First-principles data

1. CrBaS₂ in No. 129: r2SCAN+rVV10 D(E) averaged from about 0.2 eV below to about 0.2 eV above EF 0.148 states/eV per atom, spin polarization P close to the Fermi level 99.87 %, largest local magnetic moment (spin contribution) 3.461 Bohr magnetons